4H-SiC/amorphous La2Si2O7 interface by dielectric-dependent PBE0 (remark: a learned potential made the glass) => calculated insulator gap 6.75 eV
amorphous Y0.6Si0.4O1.7 on 4H-SiC by dielectric-dependent PBE0 (remark: a learned potential made the glass) => calculated insulator gap 6.91 eV
4H-SiC/amorphous YO0.91N0.39 interface by dielectric-dependent PBE0 (remark: a learned potential made the glass) => calculated insulator gap 3.44 eV
amorphous Si0.5Y0.5O1.07N0.46 on 4H-SiC by dielectric-dependent PBE0 (remark: a learned potential made the glass) => calculated insulator gap 5.30 eV
4H-SiC/amorphous Al0.6Zr0.4O1.7 interface by dielectric-dependent PBE0 (remark: a learned potential made the glass) => calculated insulator gap 6.64 eV
GaN/amorphous Al0.5B0.5O0.91N0.39 interface by dielectric-dependent PBE0 (remark: a learned potential made the glass) => calculated insulator gap 6.79 eV
4H-SiC/amorphous Al0.5Si0.5O1.07N0.46 interface by dielectric-dependent PBE0 (remark: a learned potential made the glass) => calculated insulator gap 6.42 eV
GaN/amorphous Al0.5Sr0.5O0.76N0.33 interface by dielectric-dependent PBE0 (remark: a learned potential made the glass) => calculated insulator gap 3.92 eV